Calculated properties

When the aqueous cleavage of the Ge-H bond of Ge(SiH3)3-H (a cluster model of SiGe) by HF with H3O⁺ (3 further explicit waters, etchant at 1 mol/L, its parts already together, direct path with no adduct) is calculated with ωB97M-V/SMD//B3LYP-D4 (remark: this method missed its lab check; ωB97M-V's barriers for Ge and SiGe are far above those from measured etch rates), the Gibbs energy of activation at 25 °C taken as the largest increase from the reactants or any preceding minimum is 141.3 kJ mol⁻¹ and the log10 of the Eyring rate constant per bond (s⁻¹) at 25 °C and 1 M preassociated etchant is -12.0.
We ran ωB97M-V/C-PCM//B3LYP-D4 on acid attack by aqueous H3O⁺ on the silicon nitride model cluster Si(NH2)2(OH)-NHSiH3 with hydrolysis of its Si–N bond (4 further explicit waters, etchant at 1 mol/L, associative path) (remark: this method missed its lab check; probably overstates the barrier, as another protonated group would leave first; ωB97M-V's Si-N barriers are far below those from measured etch rates) and found that its Gibbs energy of activation at 25 °C taken as the largest increase from the reactants or any preceding minimum is 63.4 kJ mol⁻¹ and its log10(k_Eyring/s⁻¹) per bond at 25 °C with 1 mol/L etchant is 1.7.
When the splitting of GeH2(OH)-SiH3 (model cluster for SiGe) at its Ge–Si bond by the OH⁻ anion together with the N(CH3)4⁺ cation in aqueous medium (3 further explicit waters, etchant at 1 mol/L, its parts already together, an alternative to the lowest path found, direct path with no adduct) is calculated with ωB97M-V/SMD//B3LYP-D4 (remark: this method missed its lab check; ωB97M-V's barriers for Ge and SiGe are far above those from measured etch rates), the Gibbs energy of activation at 25 °C taken as the largest increase from the reactants or any preceding minimum is 84.4 kJ mol⁻¹.
We ran ωB97M-V/SMD//B3LYP-D4 on the aqueous cleavage of the In-N bond of In(NH2)2(NH3)-NHIn(NH2)2(NH3) (a cluster model of InN) by HF2⁻ (3 further explicit waters, etchant at 1 mol/L, a path on which the metal first binds the new group) (remark: this method missed its lab check; the metal has fewer neighbors than in many solids, so may react far more easily than its film; the metal may hold too few waters; ωB97M-V's barriers on metals are below measured ones; forms with a further bridge, which can be much lower, were left out) and found that its Gibbs energy of activation at 25 °C taken as the largest increase from the reactants or any preceding minimum is 52.3 kJ mol⁻¹ and its log10(k_Eyring/s⁻¹) per bond at 25 °C with 1 mol/L etchant is 3.6.